[r2SCAN + spin-orbit coupling] UO2(H2AsO4)2·H2O [C2/c], holes (remark: The holes are so heavy that they may hop rather than move in bands, which the calculation assumes): peak relaxation-time-normalized power factor at 300 K = 5.1 ×10¹⁰ W/(m K² s), peak relaxation-time-normalized power factor at 600 K = 4.8 ×10¹⁰ W/(m K² s), peak relaxation-time-normalized power factor at 900 K = 4.3 ×10¹⁰ W/(m K² s)
[r2SCAN+rVV10] SrCa2Se3 [P-3m1], at 600 K: frequency below which phonons contribute 50% of κ_L in 100 nm grains = 85 cm^-1, frequency below which phonons contribute 90% of κ_L in 100 nm grains = 133 cm^-1
[HSE06 + spin-orbit coupling] Ba2Te3 [P-1]: σ/τ (undoped, best-conducting axis, 900 K) = 0.0087 ×10¹⁸ per Ω m s, σ/τ (no doping, second principal direction, T = 900 K) = 0.0012 ×10¹⁸ per Ω m s, undoped electrical conductivity normalised by relaxation time τ (third principal axis, 900 K) = 0.00066 ×10¹⁸ per Ω m s
[DFT (r2SCAN)] Ba3Cu3Sc4O12 [I4/mcm], at 600 K: κ_L along a = 1.4 W/m·K, κ_L along b = 1.4 W/m·K, LTC along the c-axis = 1.8 W/m·K
[r2SCAN and r2SCAN+rVV10] ZnIn2Se2S2 [C2] (remark: signs depend on the cell's orientation): bare electronic contribution to r12 = 3.00 pm/V, bare electronic contribution to r32 = -2.66 pm/V, bare electronic contribution to r61 = 3.12 pm/V, bare electronic contribution to r43 = -2.66 pm/V, bare electronic contribution to r41 = 0.10 pm/V, bare electronic contribution to r22 = 0.22 pm/V
[r2SCAN + spin-orbit coupling] cubic pyrochlore scandium digermanate, electrons: Seebeck coefficient α for a doping density of 1e+18/cm³ at 300 K = -729 μV/K, Seebeck coefficient α for a doping density of 1e+19/cm³ at 300 K = -530 μV/K, Seebeck coefficient α for a doping density of 1e+20/cm³ at 300 K = -334 μV/K, Seebeck coefficient α for a doping density of 1e+21/cm³ at 300 K = -150 μV/K
[r2SCAN and r2SCAN+rVV10] K2NaAlP2 [Ibam]: static dielectric constant κ = 9.6
[r2SCAN+rVV10] zinc telluride [Cmcm] (remark: has imaginary modes): most imaginary phonon frequency = -78 cm^-1, highest lattice vibrational frequency = 165 cm^-1